{"formula": "Ge3Si3N8", "sg": "Pm, #6", "case": "Al_Ge (site 2 of 3), substituted fraction x = 1/6", "xc": "PBEsol", "remark": "doubtful", "total spin moment m_s of the cell [μB]": 0.003, "maximum spin magnetic moment on a single atom [μB]": 0.001}
{"formula": "(010) SnSiO4 surface", "sg": "Cmmm, #65", "case": "12.9 Å thick film", "xc": "PBE", "remark": "doubtful: it includes the strain energy of another functional's geometry", "surface energy γ [J/m^2]": 1.01}
{"formula": "Cu2SeO5", "sg": "C2/m, #12", "xc": "revPBE+D3(BJ)", "maximum spin magnetic moment on a single atom [μB]": 0.434}
{"formula": "WHfS2Se2", "sg": "P3m1, #156", "case": "S_Se^0 (next to 3 W), cell size N_atoms = 24", "xc": "rev-vdW-DF2", "average outward displacement of the defect's nearest neighbors [angstrom]": -0.032, "maximum host-atom displacement Δr_max [angstrom]": 0.032}